Calculated properties

Q: What does r2SCAN+rVV10 give for rhombohedral HgSbAs (space group R3m)?
A: The real dielectric function ε_1(633 nm) is 22 and the optical dielectric constant (imaginary part, 633 nm) is 13.